DFT results

Calculations on cubic In1 Li1 Ni1 Zr1 (F-43m, No. 216) with HSE06 yield a calculated band gap of 0.83 eV.

Calculations on monoclinic Ir2 S1 Se1 Sn2 (Pc, No. 7) with TPSSh yield a calculated band gap of 1.03 eV.

With sX-LDA, we obtain for InGa2BP4 (Amm2) a calculated band gap of 0.68 eV.

Calculations on monoclinic C13H10N4Te5 (C2, No. 5) with optB86b-vdW yield a calculated band gap of 1.15 eV.

With HSE06+D3(BJ), we obtain for monoclinic C10H2Cl2O2S2 (P2_1/c, No. 14) (at p = 2 GPa) a calculated band gap of 1.24 eV.

Calculations on monoclinic Ag1 Cu1 Sn1 Te4 Zn1 (C2, No. 5) with HSE06 yield a calculated band gap of 0.45 eV.

With HSE06, we obtain for trigonal Bi1 Rb2 Sb1 Sn2 (P3m1, No. 156) a calculated band gap of 0.32 eV.

Calculations on monoclinic C7H8N4S (P2_1, No. 4) ((001) plane strained biaxially by -2%) with RS-DDH yield a calculated band gap of 4.84 eV.

With LDA, we obtain for NbVSSe3 (P3m1) a calculated band gap of 0.00 eV.

Calculations on CuC4N6 (P42/mnm) (on the lattice of MnC4N6) with PBEsol+DMFT yield a calculated band gap of 2.25 eV.

With vdW-DF-C09, we obtain for trigonal S3 Se2 Te1 Zr3 (P3m1, No. 156) ((0001) plane strained biaxially by +1.6%) a calculated band gap of 0.00 eV.

Calculations on BeHg3S4 (P-43m) (+1.2% biaxial strain in the (001) plane) with r2SCAN yield a calculated band gap of 0.68 eV.